First-principles data

formula & system & theory & remark & final-state energy with products adsorbed, relative to reactants at infinite separation [eV] \\
\hline
Ru(0001) with 1 ML of H in fcc hollow sites & reaction HfCp(NMe2)3 → Hf(C5H5)(NMe2)2* + NMe2* (HfCp(NMe2)3 = (cyclopentadienyl)tris(dimethylamido)hafnium), cell footprint 1.01 nm² & rev-vdW-DF2//r²SCAN+rVV10 & not checked against measurements & 0.23 \\